Computed values

When HfPt2Pb in P4/mmm is calculated with LDA (remark: doubtful: it includes the strain energy of another functional's geometry), the energy of mixing from Hf3Pb and Pt3Pb in the Pm-3m structure is -308.2 meV/atom.